## rhombohedral F1 Hf1 N1 [R-3m]
the study of doping limits (r²SCAN, against HSE06's band edges) results
VBM-referenced Fermi energy at the hole-doping limit: 3.23 eV

## Ga4SnSb2Se [I-42m]
HSE06 results
computed direct band gap: 0.67 eV
computed fundamental gap including spin–orbit effects: 0.53 eV

## Cu2GaAlTe4 [I-4]
derived from a search for surface states (r²SCAN) results
remark: may differ on a face or cut of like energy
surface-to-bulk band gap ratio (semilocal DFT): 99 %

## (103) tetragonal Be1 Cd3 Te4 surface [I-42m]
r²SCAN+rVV10 results
specific surface energy: 0.55 J m-2